First-principles data

Compound; System; Method; Remark; Result
Si(100)-(2×1) surface with one OH and one H per dimer and all OH groups aligned on one side of the row; RuO4 adsorbed, surface cell area 1.18 nm²; r2SCAN+rVV10; "a lower, reacted state exists; an electron probably moves on adsorption"; "shortest distance from the molecule's O to the surface's Si 1.75 Å; shortest distance from the molecule's O to the surface's H 1.75 Å; elongation of the molecule's most stretched Ru-O bond on adsorption 11 %"
non-crystalline SiO2 with 4.1 surface OH groups per square nanometer; "H2O adsorbed on a full inhibitor layer of octylphosphonic acid (bound by OctPO3H2 + OH* → PC8H18O3* + H2O; 4.1 per nm²), surface cell area 1.45 nm²"; r2SCAN+rVV10; "one patch of a glass that a learned potential made; the reference surface relaxed to a lower form; the slab has a lower form"; "shortest distance from the molecule's O to the surface's Si 1.85 Å; shortest distance from the molecule's H to the surface's O 1.55 Å; shortest distance from the molecule's H to the surface's P 2.36 Å; elongation of the molecule's most stretched O-H bond on adsorption 6 %; net Bader charge of the adsorbed molecule -0.05 e"